Computed values

Formula & Space group & Case & Functional & Remark & Result \\
\hline
Ru & P63/mmc & ordered alloy with Y on 1 of 16 Ru sites, neutral Ru15Y cell of symmetry P-6m2, in tension along [0001], other stresses relaxed & RPBE & - & true tensile stress (at 15% tensile strain) 25.6 GPa; true tensile stress (at 17.5% tensile strain) 25.5 GPa; true tensile stress (at 20% tensile strain) 24.8 GPa \\
CaO & #225 & under uniaxial tension along [110], all other stress components relaxed & RPBE & past the first instability in r2SCAN & true tensile stress (at 17.5% tensile strain) 17.1 GPa; true tensile stress (at 20% tensile strain) 18.0 GPa; true tensile stress (at 22.5% tensile strain) 18.5 GPa; true tensile stress (at 25% tensile strain) 18.7 GPa; true tensile stress (at 27.5% tensile strain) 18.8 GPa; true tensile stress (at 30% tensile strain) 18.6 GPa \\
Cu & #225 & ordered alloy formed by replacing 1 out of every 16 Cu atoms with Bi, neutral Im-3m Cu$_{15}$Bi cell, [110] uniaxial tensile loading, all other stresses relaxed to zero & r²SCAN & - & true tensile stress (at 8.1% tensile strain) 3.44 GPa; true tensile stress (at 8.8% tensile strain) 3.26 GPa; true tensile stress (at 10% tensile strain) 2.55 GPa \\
ZrN & Fm-3m & under a constant hydrostatic pressure of 4 GPa, in tension along [100], other stresses relaxed, stress and strain counted from the hydrostatic state & RPBE & - & true tensile stress (at 1% tensile strain) 4.56 GPa; true tensile stress (at 2.5% tensile strain) 10.6 GPa; true tensile stress (at 5% tensile strain) 18.6 GPa; true tensile stress (at 7.5% tensile strain) 24.4 GPa \\